Simulation summary

At the r2SCAN level, CrNaRbO4 [Cc] shows a net moment of 0.00 μB/atom.

According to r2SCAN, ordered LiIn0.5Al0.5F3 [P6_3] has a net moment of 0.00 μB/atom.